DFT results

- Ge2SeTe (Cm), (010) surface, 8.1 Å film: DFT (LDA) valence band maximum below the vacuum level 5.14 eV
- GeSb2STe3, 2D form: DFT (LDA) (remark: doubtful) valence band maximum below the vacuum level 5.12 eV